DFT results

Q: What does r2SCAN meta-GGA give for Al3Re5Hf2 (No. 166)?
A: The ρ is 14.68 g cm⁻³, the decomposition energy (negative if stable) is 358 meV atom⁻¹, the cohesive energy (E_coh) is 6.23 eV per atom and the Fermi-level density of states is 0.89 per eV per atom.